formula, system, functional, mean Z* of Zn normal to the c axis [e], mean Born dynamical charge of Zn along [0001] or [001] (c axis) [e], mean Z* of Sc normal to the c axis [e], mean Born dynamical charge of Sc along [0001] or [001] (c axis) [e], mean Z* of O normal to the c axis [e], mean Born dynamical charge of O along [0001] or [001] (c axis) [e]
"ZnO (wurtzite), Sc content 12.5% of cation sites, compensating cation vacancies 6.25% of cation sites", "cell and ions relaxed to zero stress, single Zn39Sc6O48 SQS cell", r²SCAN+rVV10, 2.07, 2.10, 3.25, 3.59, -2.09, -2.16